r2SCAN meta-GGA run on gold at the [1-10] tilt Σ3 (111) symmetric coincidence-site-lattice grain boundary in BCC Mo, one solute atom per 0.69 nm² (remark: this method missed its lab check) finished: solute segregation energy to the lowest-energy site from a substitutional site in bulk Mo (negative if bound) = -1.55 eV